Calculated properties

Formula	Symmetry	Case	Method	Remark	Result	observed
Rb$_{2}$TiTeO$_{6}$	R3	-	r2SCAN	-	net spin moment 0.00 μB per atom	-
A15 V$_{3}$Pd(210) slab	Pm$\bar{3}$n	-	r2SCAN	-	surface energy per unit area 2.45 J/m^2	-
SrLaScTiO$_{6}$	Pc	spin-unpolarized	r2SCAN	-	calculated E$_{gap}$ 3.40 eV	-
NaCu$_{7}$Ga$_{8}$O$_{16}$($\bar{1}$11) slab	P1	-	r2SCAN	perhaps lowered by a distortion	surface energy per unit area 0.87 J/m^2	-
Cd2TeO5	C2/c	-	r2SCAN	-	mass of O$_{2}$ liberated in step 1 per unit mass of starting material 1.5 %	-
NdAsO4	P21/c	Se on As's site	the study of a defect in HSE06 (with r²SCAN's lattice and size correction)	4f levels left out	HSE06 donor charge transition level below the conduction band minimum 2.75 eV; defect acceptor ionization energy E$_{A}$ − E$_{V}$ calculated with HSE06 3.55 eV; deepest defect transition level measured from the nearer of the VBM and CBM (HSE06) 2.75 eV	-
Zn$_{4}$Ta$_{2}$O$_{9}$	P$\bar{3}$c1	-	r2SCAN	-	bulk modulus B$_{0}$ 178 GPa	-
BaBS$_{3}$	P2$_{1}$/c	-	r²SCAN+rVV10	-	bulk modulus B$_{0}$ 30 GPa	-
delafossite CuRhO$_{2}$(01$\bar{1}$2) slab	R$\bar{3}$m	-	the study of adsorption in HSE06 (starting from r²SCAN's structures)	-	HSE06 adsorption energy of CO -1.67 eV	-
AgAl$_{3}$As$_{2}$Se$_{2}$	P$\bar{4}$m2	-	r²SCAN+rVV10	-	bulk modulus B$_{0}$ 69 GPa	-
TlPm$_{4}$Te$_{3}$	Cmmm	-	r²SCAN+rVV10	-	ΔE$_{f}$ -1.43 eV/atom	-
Pr2Co2Al	Immm	(011) surface	r2SCAN	-	WF 2.62 eV	-
Th$_{4}$GeAs$_{3}$(100) slab	Pm$\bar{3}$m	-	RPBE	on the Th2GeAs side of (100), next to Ge and Th	dissociative adsorption barrier of gas-phase N$_{2}$ (RPBE) 1.08 eV; activation barrier E$_{a}$ for N$_{2}$(ads) dissociation calculated with the RPBE functional 1.24 eV; transition-state energy E$_{TS}$ for dissociative adsorption of N$_{2}$ with the RPBE functional 1.079 eV; E$_{ads}$(dissociated N$_{2}$, adjacent fragments, RPBE) -0.56 eV	-
K$_{2}$SnSe$_{3}$	Cmce	-	r²SCAN+rVV10	-	mass density 4.09 g/cm3; energy relative to competing phases -9 meV per atom; atomisation energy per atom 3.29 eV/atom	K2SnSe3 (triclinic, P-1): density = 3.53 g/cm³ (single crystal, calculated from X-ray cell)
CdZn$_{3}$Ge$_{4}$N$_{8}$(1$\bar{1}$0) slab	P1	-	r²SCAN+rVV10	may be polar	surface energy per unit area 1.90 J/m^2	-
Cu2HgSiS4	Pmn21	-	HSE06	-	V/N 19.5 A^3/atom	-